An O atom (bonded to 2 Ga and 1 Zn; 2.80 Å from the defect) at an O vacancy holding two H (charge 0; as two H on metals; the missing O was bonded to 1 Ga and 3 Zn; nearest metals Zn at 1.7 Å, Zn at 1.9 Å, Zn at 2.5 Å, Ga at 3.1 Å and In at 3.4 Å) in a-InGaZnO₄ was studied in HSE06 on r2SCAN geometries (remark: such values missed their lab check; a learned potential made the glass), where its ¹⁷O quadrupolar coupling constant C_Q equals 3.41 MHz.